monoclinic MoZr2HfC4 in C2/m, (0 1 0) facet, slab thickness = 8.1 Å by GGA-PBEsol => density of states within about 0.2 eV of the Fermi energy 0.365 states/eV per atom
CsBiSTe in R3m by r²SCAN => CBM effective mass 0.19 m0